{"formula": "SiCl3CH3 adsorbed on the Si-terminated CoSi2(111) surface", "xc": "optB88-vdW//rev-vdW-DF2", "remark": "the same calculation in rev-vdW-DF2 missed its lab check", "E_ad (negative = bound) [eV]": -0.52, "formation energy relative to CH4(g), SiH4(g), HCl(g) and H2(g) [eV]": -2.98}
{"formula": "acetylacetone (enol) adsorbed on α-quartz SiO2(0001) with 9.7 geminal silanols per nm²", "case": "coverage 0.70 per nm², intact", "xc": "ωB97M-V//r2SCAN+rVV10", "remark": "the same calculation in r2SCAN+rVV10 missed its lab check", "energy of adsorption, negative when adsorption is favorable [eV]": -0.65}
{"formula": "RuO4 adsorbed on bare monoclinic HfO2(-111)", "case": "coverage 0.76 per nm², intact", "xc": "r2SCAN+rVV10", "remark": "not checked against measurements; the gap nearly closes, so it's sensitive to the cell and method", "energy of adsorption, negative when adsorption is favorable [eV]": -1.41}
{"formula": "SiCl3N(CH3)2 adsorbed on the Si-terminated NiSi2(111) surface", "xc": "r2SCAN+rVV10//rev-vdW-DF2", "remark": "the same calculation in rev-vdW-DF2 missed its lab check", "E_ad (negative = bound) [eV]": -0.63, "E_f vs. CH4(g), NH3(g), SiH4(g), HCl(g) and H2(g) [eV]": -1.64}
{"formula": "atomic O adsorbed on fluorinated bixbyite Y2O3(111), with 3.1 bridging F per nm²", "case": "surface concentration 0.52E14 cm-2", "xc": "rev-vdW-DF2//r2SCAN+rVV10", "remark": "not checked against measurements", "energy of adsorption, negative when adsorption is favorable [eV]": -3.25, "adsorption energy relative to ½ O2 [eV]": -0.17}
{"formula": "HCOOH on θ-TaN(0001) with a full NH layer in place of the next N layer", "case": "molecular adsorption, coverage 1.12 nm⁻²", "xc": "rev-vdW-DF2", "remark": "not checked against measurements; an idealized termination", "energy of adsorption, negative when adsorption is favorable [eV]": -0.44}
{"formula": "HCl adsorbed on Si-terminated tetragonal MoSi2(112) precovered with 3.2 Cl per nm²", "case": "1.24 nm² cell", "xc": "optB88-vdW//rev-vdW-DF2", "remark": "the same calculation in rev-vdW-DF2 missed its lab check on clean surfaces", "E_ad (negative = bound) [eV]": -0.40, "change in adsorbate binding energy from the clean surface (positive = weakened, negative = strengthened) [eV]": -0.09}
{"formula": "ClF3 adsorbed on hydroxylated wurtzite ZnO(10-10), with 3.0 terminal OH, 3.0 bridging OH and 3.0 H2O per nm²", "case": "molecular adsorption, coverage 0.75 nm⁻²", "xc": "ωB97M-V//r2SCAN+rVV10", "remark": "not checked against measurements; partly dissociated, with a bond stretched by over 18%; at best metastable, as a reacted form is lower in r2SCAN+rVV10; a bond of the surface opens", "energy of adsorption, negative when adsorption is favorable [eV]": -0.77}